formula; space group; theory; result
C4H4Ag2O4S; P21/c, No. 14; r2SCAN+rVV10; "average atomic basin volume of silver from Bader analysis 19.4 Å^3; average atomic basin volume of hydrogen from Bader analysis 5.2 Å^3; average atomic basin volume of carbon from Bader analysis 6.7 Å^3; average atomic basin volume of oxygen from Bader analysis 14.2 Å^3; average atomic basin volume of sulfur from Bader analysis 18.0 Å^3"
ordered Y3In0.25Ga1.75; I4/mcm, No. 140; r2SCAN; "average atomic basin volume of yttrium from Bader analysis 18.6 Å^3; average atomic basin volume of indium from Bader analysis 46.3 Å^3; average atomic basin volume of gallium from Bader analysis 34.7 Å^3"
ScCo6Si4; P-6m2, No. 187; r2SCAN; "average atomic basin volume of scandium from Bader analysis 10.4 Å^3; average atomic basin volume of cobalt from Bader analysis 12.0 Å^3; average atomic basin volume of silicon from Bader analysis 11.6 Å^3"
C7H6BrCl; Pna21; r2SCAN+rVV10; "average atomic basin volume of carbon from Bader analysis 10.6 Å^3; average atomic basin volume of hydrogen from Bader analysis 6.5 Å^3; average atomic basin volume of bromine from Bader analysis 34.9 Å^3; average atomic basin volume of chlorine from Bader analysis 30.7 Å^3"
WAl5; P6322, No. 182; r2SCAN; "average atomic basin volume of tungsten from Bader analysis 33.2 Å^3; average atomic basin volume of aluminum from Bader analysis 11.5 Å^3"
MnNiAu; Imm2; r2SCAN; "average atomic basin volume of manganese from Bader analysis 10.8 Å^3; average atomic basin volume of nickel from Bader analysis 12.5 Å^3; average atomic basin volume of gold from Bader analysis 19.2 Å^3"
VCu2; P6/mmm; r2SCAN; "average atomic basin volume of vanadium from Bader analysis 10.6 Å^3; average atomic basin volume of copper from Bader analysis 12.9 Å^3"
niobium pyrophosphate (NbP2O7); P21, No. 4; r2SCAN; "average atomic basin volume of niobium from Bader analysis 10.5 Å^3; average atomic basin volume of phosphorus from Bader analysis 2.8 Å^3; average atomic basin volume of oxygen from Bader analysis 16.5 Å^3"
Mn6Co5Ni; Immm, No. 71; r2SCAN; "average atomic basin volume of manganese from Bader analysis 10.6 Å^3; average atomic basin volume of cobalt from Bader analysis 12.6 Å^3; average atomic basin volume of nickel from Bader analysis 12.9 Å^3"
Ca6In5; Immm, No. 71; r2SCAN; "average atomic basin volume of calcium from Bader analysis 16.9 Å^3; average atomic basin volume of indium from Bader analysis 46.8 Å^3"
NH4Ti(C2O4)2·2H2O; P6422, No. 181; r2SCAN+U+rVV10; "average atomic basin volume of nitrogen from Bader analysis 15.5 Å^3; average atomic basin volume of hydrogen from Bader analysis 2.2 Å^3; average atomic basin volume of titanium from Bader analysis 8.5 Å^3; average atomic basin volume of carbon from Bader analysis 5.1 Å^3; average atomic basin volume of oxygen from Bader analysis 16.0 Å^3"
RbFeS2; Immm; r2SCAN+rVV10; "average atomic basin volume of rubidium from Bader analysis 27.9 Å^3; average atomic basin volume of iron from Bader analysis 11.4 Å^3; average atomic basin volume of sulfur from Bader analysis 32.2 Å^3"
SrIn2Cl4; C2/m, No. 12; r2SCAN+rVV10; "average atomic basin volume of strontium from Bader analysis 18.6 Å^3; average atomic basin volume of indium from Bader analysis 29.8 Å^3; average atomic basin volume of chlorine from Bader analysis 34.3 Å^3"
SrAgF4; I4/mcm, No. 140; r2SCAN; "average atomic basin volume of silver from Bader analysis 16.4 Å^3; average atomic basin volume of strontium from Bader analysis 16.1 Å^3; average atomic basin volume of fluorine from Bader analysis 14.7 Å^3"
Pt4BiP; C2/m, No. 12; r2SCAN; "average atomic basin volume of platinum from Bader analysis 18.4 Å^3; average atomic basin volume of bismuth from Bader analysis 20.3 Å^3; average atomic basin volume of phosphorus from Bader analysis 11.8 Å^3"
NaCdVO4; Cmcm; r2SCAN; "average atomic basin volume of sodium from Bader analysis 8.0 Å^3; average atomic basin volume of cadmium from Bader analysis 16.6 Å^3; average atomic basin volume of vanadium from Bader analysis 7.3 Å^3; average atomic basin volume of oxygen from Bader analysis 15.8 Å^3"
Ti3GeO8; C222, No. 21; r2SCAN; "average atomic basin volume of titanium from Bader analysis 6.9 Å^3; average atomic basin volume of germanium from Bader analysis 6.2 Å^3; average atomic basin volume of oxygen from Bader analysis 13.4 Å^3"
ordered CaAuIn0.5Al1.5; Cm, No. 8; r2SCAN; "average atomic basin volume of calcium from Bader analysis 13.9 Å^3; average atomic basin volume of gold from Bader analysis 34.2 Å^3; average atomic basin volume of indium from Bader analysis 25.9 Å^3; average atomic basin volume of aluminum from Bader analysis 15.0 Å^3"
Ba2ScInTe5; Cmc21; r2SCAN+rVV10; "average atomic basin volume of barium from Bader analysis 28.5 Å^3; average atomic basin volume of scandium from Bader analysis 12.5 Å^3; average atomic basin volume of indium from Bader analysis 23.1 Å^3; average atomic basin volume of tellurium from Bader analysis 44.8 Å^3"
Y4MgS7; Cm, No. 8; r2SCAN; "average atomic basin volume of yttrium from Bader analysis 14.4 Å^3; average atomic basin volume of magnesium from Bader analysis 5.8 Å^3; average atomic basin volume of sulfur from Bader analysis 28.8 Å^3"
CeCrF5; C2/c; r2SCAN+U; "average atomic basin volume of cerium from Bader analysis 17.9 Å^3; average atomic basin volume of chromium from Bader analysis 11.3 Å^3; average atomic basin volume of fluorine from Bader analysis 16.9 Å^3"
Zr2Rh3Ir3; Pmmm, No. 47; r2SCAN; "average atomic basin volume of zirconium from Bader analysis 11.3 Å^3; average atomic basin volume of rhodium from Bader analysis 15.6 Å^3; average atomic basin volume of iridium from Bader analysis 17.8 Å^3"
Sr3Ga2N4; Pnna, No. 52; r2SCAN; "average atomic basin volume of strontium from Bader analysis 17.9 Å^3; average atomic basin volume of gallium from Bader analysis 10.4 Å^3; average atomic basin volume of nitrogen from Bader analysis 17.7 Å^3"
BaPdSn2Si; I4mm, No. 107; r2SCAN; "average atomic basin volume of barium from Bader analysis 25.9 Å^3; average atomic basin volume of palladium from Bader analysis 23.6 Å^3; average atomic basin volume of tin from Bader analysis 25.1 Å^3; average atomic basin volume of silicon from Bader analysis 23.0 Å^3"